Computed values

According to hybrid DFT (HSE06), cubic BaAgSi [P2₁3, No. 198] has a D(E) averaged from about 0.4 eV below to about 0.4 eV above EF of 0.423 states/eV per atom.